crystal & symmetry & system & method & result \\
\hline
BaW$_2$O$_6$ & C2/m & - & Boltzmann equation in r²SCAN+U & off-diagonal share of the phonon thermal conductivity at 300 K in an r2SCAN+U BTE calculation 6.09 %; average frequency-normalised phonon broadening at 300 K at the r2SCAN+U level 2.3 % \\
Ti$_2$NbC & C2/m & - & r²SCAN & electrical resistivity of a square nanowire 8 nm wide at 300 K (r2SCAN, with any SOC correction) 31.3 uOhm cm; τ$_{Drude}$ (300 K, r2SCAN, SOC-corrected where applicable) 6.3 fs; phonon contribution to the resistivity at 77 K from Ziman's formula with the r2SCAN functional and any spin-orbit coupling (SOC) correction 6.87 uOhm cm; r2SCAN plasma energy including any spin-orbit correction 4.24 eV; phonon-limited TCR at 300 K 0.374 % per K; maximum-to-minimum directional resistivity ratio from r2SCAN with any spin-orbit coupling correction 3.14 \\
L21 YPd$_2$In & - & - & r²SCAN & electrical resistivity of a square nanowire 8 nm wide at 300 K (r2SCAN, with any SOC correction) 32.6 uOhm cm; τ$_{Drude}$ (300 K, r2SCAN, SOC-corrected where applicable) 6.3 fs; phonon contribution to the resistivity at 77 K from Ziman's formula with the r2SCAN functional and any spin-orbit coupling (SOC) correction 5.06 uOhm cm; Drude plasma frequency calculated with r2SCAN 5.91 eV; r2SCAN phonon-limited temperature coefficient of resistivity α at 300 K with any correction for spin-orbit coupling 0.340 % per K; maximum-to-minimum directional resistivity ratio from r2SCAN with any spin-orbit coupling correction 1.00 \\
Gd4Co3Ga16 & P4/mmm & - & r²SCAN+DMFT at 600 K with a fixed double counting & resistivity change with the assumed scattering rate scaled by 0.1 88 % \\
CaRhBi2 & Cmcm & - & r²SCAN, from the optical spectrum & Drude plasma frequency 3.55 eV \\
ScAlCO & R-3m & - & PBE0 & magnetization M 0.00 μB per atom \\
Hf$_4$N & Cmce & (010) slab & r²SCAN+rVV10 & surface energy γ 2.25 J/m² \\
CuV$_2$O$_6$ & P-1 & - & Boltzmann equation in the hybrid HSE06 & fractional contribution of the wave-like channel to κ$_{ph}$ at T = 300 K (BTE, HSE06 force constants) 9.14 %; mean phonon Γ/ω (HSE06, 300 K) 3.0 % \\